CaYNiTaO<sub>6</sub> (No. 4)
functional: r2SCAN+U
volumetric mass density: 6.58 g/cm³
ΔE vs. competing phases: 0 meV per atom

InAsO4 (I-4)
functional: HSE06
calculated E<sub>g</sub> (direct): 5.12 eV
calculated band-gap energy (incl. SOC): 4.78 eV
volumetric mass density: 3.54 g/cm³
ΔE vs. competing phases: 75 meV per atom

Al<sub>16</sub>Hf<sub>7</sub>GeO<sub>40</sub> (No. 25)
functional: r2SCAN0
atomic volume: 11 Å³/atom

Co<sub>2</sub>ZrIn (No. 225)
functional: r2SCAN
modulus of rigidity (G): 87 GPa
Young's modulus of elasticity: 215 GPa

WMo<sub>2</sub>C<sub>2</sub>O<sub>2</sub> (No. 166)
functional: r2SCAN
atomic volume: 11 Å³/atom

BeSi4Te (P3m1)
functional: r2SCAN+rVV10
heat of formation: 0.0 eV per atom

V<sub>2</sub>O<sub>5</sub> (No. 87)
functional: r2SCAN+D4
modulus of rigidity (G): 30 GPa
Young's modulus of elasticity: 75 GPa

C3Cl2NaSc2Zr2 (R-3m)
functional: r2SCAN+rVV10
net magnetization: 0.0 μB per atom

tetragonal Y<sub>2</sub>Ge<sub>2</sub>O<sub>7</sub>, (0 0 1) surface
functional: r2SCAN
surface formation energy: 1.2 J/m^2

SrLaAlGeO<sub>6</sub> (No. 131)
functional: HSE06
calculated E<sub>gap</sub>: 5.2 eV

LaNiIrGa<sub>2</sub> (No. 129), (0 0 1) surface
functional: r2SCAN
adsorption energy of intact CH<sub>4</sub> (r²SCAN): -0.15 eV

Co<sub>5</sub>Au<sub>2</sub>Al<sub>6</sub> (No. 139)
functional: r2SCAN
atomic volume: 13 Å³/atom